## Janus SnSSe (P3m1), 2D slab, 2-layer
PBE+D3(BJ) results
remark: doubtful
ionization potential: 5.87 eV

## orthorhombic LiNa2N3O6 (Imm2), (010) facet, d_slab = 5.1 Å
revPBE results
ionization potential: 4.76 eV

## wurtzite GaN (P6_3mc), (10-10) facet, d_slab = 11.2 Å
HSE06@PBE results
ionization potential: 6.54 eV
lab value: GaN (P63mc): ionisation energy = 7.5 eV (p-type; sum of electron affinity and band gap)

## SiO2, (0001)-cut slab, about 13 Å thick, with selenium in place of the outermost oxygen
r²SCAN+rVV10 results
ionization potential: 6.78 eV